First-principles data

GGA-PBEsol run on TiCu4 (space group Pnma) finished: average volume per atom = 12 Å³/atom
HSE06 run on Y2IrPdC (space group P4/mmm) finished: density of states N(E) averaged over approximately EF ± 0.4 eV = 0.330 states/eV per atom
GGA-PBEsol run on Fe2Co3Ni2 (space group R3m), (11-20) surface, 3.7 Å film finished: density of states N(E) averaged over approximately EF ± 0.2 eV = 1.262 states/eV per atom, spin polarization around the Fermi energy = -76.10 %, largest single-site spin moment (m_max) = 2.916 μB
GGA-PBEsol run on zirconium nickel phosphide ZrNi4P2 (space group P4_2/mnm), (001)-oriented surface, 3.5 Å film finished: density of states N(E) averaged over approximately EF ± 0.2 eV = 0.932 states/eV per atom
B3LYP run on Bi3SScSe4Te (space group Cm) (remark: doubtful: it includes the strain energy of another functional's geometry) finished: energy relative to the composition-weighted average of Bi4Se4TeS and Sc4Se4TeS in their C2/m forms = -2.442 meV per atom
PBEsol+DMFT run on FeAs, (001) film, about 9 Å thick, with P for the outermost As finished: calculated Eg = 0.0 eV
r²SCAN run on BaNiCu2 intermetallic (space group R3m), (11-20)-oriented surface, 10.4 Å film finished: WF = 2.7 eV
r²SCAN run on SeSnTe(110) surface (space group C2/m), 3.8 Å film (remark: doubtful: it includes the strain energy of another functional's geometry) finished: surface energy σ = 0.0 J/m^2
MEAM (force field) run on Mn3Fe4 (space group C2/m), (100) surface, 8.0 Å film finished: surface energy σ = 1.8 J/m^2
PET-OMat-S (machine-learned potential) run on Cd3Mg2S4Te (space group R3m) finished: modulus of rigidity (Hill average) = 16.13 GPa, E_Hill = 43.50 GPa, elastic tensor component C11 = 74.10 GPa, elastic tensor component C12 = 36.03 GPa, elastic tensor component C13 = 31.99 GPa, elastic tensor component C33 = 82.63 GPa
r²SCAN run on Ti4Ni2Al5 intermetallic (space group P2/m) finished: compression modulus = 126 GPa
r²SCAN run on Cd3Mg2Se2Te3 (space group Cm) finished: length of lattice vector a = 14.86 Å, lattice parameter b = 4.480 Å, unit-cell parameter c = 10.94 Å
MACE-MPA-0+D3(BJ) (machine-learned potential) run on orthorhombic SiP2 (space group Pnma), sheet, 1 layer finished: energy of cleavage = 0.6 J/m^2
PBEsol+DMFT run on hafnium zirconium tantalum selenide HfZrTa2Se8 (space group Cm), vanadium substituting for Ta (site 2 of 2), 1 in 4 finished: largest screened d-shell local moment in the paramagnetic phase = 2.213 μB, instantaneous d-shell moment (maximum over sites) = 2.569 μB
B3LYP run on LaBi2AlO6 (space group R3), neutral La-on-Bi antisite (site 1 of 2), 30-atom cell finished: calculated widest band gap in the vicinity of the Fermi level = 4.164 eV, calculated energy gap between occupied and unoccupied states = 4.164 eV
GGA-PBEsol run on ordered Cu2Te0.5Se2.5 (space group Pmmn) finished: density of states N(E) averaged over approximately EF ± 0.4 eV = 0.554 states/eV per atom
r²SCAN run on calcium ruthenium oxide CaRuO3 (space group P6_322), Na substituting for Ca (Na_Ca), 1 in 6 finished: density of states N(E) averaged over approximately EF ± 0.4 eV = 0.554 states/eV per atom
r2SCAN+rVV10 run on Li8NbO6 (space group R-3), N substituting for O, 8.33% N finished: density of states N(E) averaged over approximately EF ± 0.4 eV = 0.275 states/eV per atom
r²SCAN run on rubidium sodium lanthanum fluoride Rb2NaLaF6 (space group I4/m), (100)-oriented surface, 6.3 Å film finished: EA = 1.1 eV
r2SCAN+SOC run on Al3As2Ga3N4 (space group P3m1), neutral missing N atom (v_N) (site 4 of 4), 36-atom cell, from the pure elements finished: formation enthalpy = 3.1 eV
SevenNet-0 (machine-learned potential) run on europium ruthenium hydride Eu2RuH6 (space group Fm-3m), (110)-oriented surface, 10.4 Å film finished: surface energy σ = 0.4 J/m^2
HSE06 run on Ge2N8Si3Sn (space group Imm2), C substituting for N (C_N) (next to 2 Ge and 2 Si), 1 in 16 finished: calculated energy gap between occupied and unoccupied states = 0.000 eV
HSE06 run on molybdenum tungsten oxide MoW2O8 (space group Amm2), vanadium substituting for W (7-fold site), 1 in 6 (remark: doubtful: the cell isn't fully relaxed) finished: ΔE_sub = -0.9 eV
LDA run on scandium indium nitride Sc2InN3 (space group Cmcm), (001)-oriented surface, 9.1 Å film finished: E_vac − E_VBM = 4.5 eV
BLYP run on Hf2Al intermetallic (space group I4/mcm) (remark: doubtful: it includes the strain energy of another functional's geometry) finished: heat of formation = -0.2 eV per atom
r²SCAN run on CaRhN (space group P4/mmm), (110) surface, 7.5 Å film (remark: doubtful) finished: WF = 3.6 eV
evGW0@r2SCAN run on CdKS4SiTl (space group I222) finished: calculated Eg = 4.4 eV
HLE16 run on Mg2O4Si (space group P-3m1), Cr substituting for Si (Cr_Si), 1 in 6 finished: calculated widest band gap in the vicinity of the Fermi level = 1.539 eV, calculated energy gap between occupied and unoccupied states = 1.539 eV; vs experiment: undoped Mg2O4Si (forsterite, Pnma): band gap 7.8 eV
BEEF-vdW run on MnGa4 intermetallic (space group R-3m), Cr substituting for Mn (Cr_Mn), 1 in 6 finished: density of states N(E) averaged over approximately EF ± 0.4 eV = 0.352 states/eV per atom, spin polarization around the Fermi energy = 2.37 %, net spin magnetization integrated over the cell = 0.684 μB, largest single-site spin moment (m_max) = 1.056 μB
r²SCAN run on Pt2CuZn intermetallic (space group I4/mmm), (100)-oriented surface, 9.9 Å film finished: surface energy σ = 1.9 J/m^2
MS-PBEl run on Rh2Co intermetallic, (0001) surface slab, about 13 Å thick ({111} on the underlying cubic axes) finished: density of states N(E) averaged over approximately EF ± 0.2 eV = 1.238 states/eV per atom, spin polarization around the Fermi energy = -6.81 %, largest single-site spin moment (m_max) = 1.924 μB
r2SCAN+rVV10 run on zirconium manganese germanide ZrMnGe (space group I4/mmm), (100)-oriented surface, 11.3 Å film finished: WF = 4.2 eV